Computed values

When Lu3Mg2GaGe2O12 (space group P1) is calculated with DFT (r2SCAN), the rigidity modulus is 98 GPa and the Young's modulus E is 252 GPa.

When Cs3W2Si2N8 (space group P-4m2) is calculated with DFT (r2SCAN), the cell volume per atom is 19 Å^3/atom.

We ran DFT (r2SCAN) on TiCu2Si2 (space group I4/mmm) and found that its rigidity modulus is 58 GPa and its Young's modulus E is 153 GPa.

When a (001)-oriented surface of LiCu2Te2 (space group Pmma) (slab: large) is calculated with DFT (r2SCAN), the r²SCAN adsorption energy of H is 0.51 eV.

We ran DFT (r2SCAN) on MgAgAl (space group Cmcm) and found that its cell volume per atom is 18 Å^3/atom.

We ran DFT (r2SCAN) on K2C6ON8 (space group Fddd) and found that its total magnetic moment per atom is 0.0 μB per atom.

We ran DFT (r2SCAN) on a (11-24)-oriented surface of YZrB4 (space group P6/mmm) and found that its surface formation energy is 2.6 J m-2.

We ran r2SCAN+rVV10 on Ga4BiAs3 (space group P-43m) and found that its theoretical density is 6.02 g/cm³, its energy relative to competing phases is 57 meV per atom, its cohesive energy per atom is 3.26 eV atom⁻¹ and its D(E_F) is 0.00 per eV per atom.

When W2Fe7Ga3 (space group Immm) is calculated with DFT (r2SCAN), the ΔH_f is 0.0 eV atom⁻¹.

When Sc2GeTe4 (space group C2/m) is calculated with r2SCAN+rVV10, the total magnetic moment per atom is 0.0 μB per atom.

We ran DFT (r2SCAN) on Ti2TcFe (space group R-3m) and found that its theoretical density is 7.36 g/cm³, its energy relative to competing phases is 11 meV per atom, its cohesive energy per atom is 5.44 eV atom⁻¹ and its D(E_F) is 0.60 per eV per atom.

When Co19Ir5 (space group R-3m) is calculated with DFT (r2SCAN), the ΔH_f is 0.1 eV atom⁻¹.

When Cs3Pt4Sn2 (space group Fmm2) is calculated with r2SCAN+rVV10, the theoretical density is 6.76 g/cm³, the energy relative to competing phases is 89 meV per atom, the cohesive energy per atom is 4.06 eV atom⁻¹ and the D(E_F) is 0.49 per eV per atom.

When a (0001)-oriented surface of Lu2ZrN2 (space group P-3m1) is calculated with r2SCAN+rVV10, the work function Φ is 4.4 eV.

We ran DFT (r2SCAN) on a (110)-oriented surface of inverse trirutile Cr2WO6 (space group P4_2/mnm) and found that its surface formation energy is 1.3 J m-2.

When Sr6Cr2Ge3WO18 (space group P-3m1) is calculated with DFT (r2SCAN), the theoretical density is 6.37 g/cm³, the energy relative to competing phases is 40 meV per atom and the cohesive energy per atom is 5.61 eV atom⁻¹.